* Sr₂RhFeSn₂ [P4̄m2, #115]: PBEsol+SOC (remark: not the ground state) N(E) within ~0.2 eV of E_F 1.060 states/eV per atom, largest atomic spin magnetic moment 2.270 Bohr magnetons, largest single-atom μ_orb (magnitude) 0.082 Bohr magnetons
* Ba3Ag3AuIn2 [Cm], +1% biaxial strain in the (100) plane: DFT-r2SCAN largest Ag–ligand distance in the first coordination shell 3.604 angstrom, perpendicular strain ε_⊥ along the (100) normal -0.959 %
* TaSn2S6 [R-3]: PET-OMAD-S (machine-learned potential) (remark: doubtful: it includes the strain energy of another functional's geometry) ΔE_f -0.63 eV/atom
* WRuNi₂Ge₂ [P4mm, #99]: DFT-r2SCAN theoretical density 11.40 g/cm^3, mean nearest-neighbor separation 2.413 angstrom, unit-cell edge length a 3.574 angstrom, c-axis length 6.246 angstrom, Ru-site bond length averaged over the 13 nearest neighbours 2.834 angstrom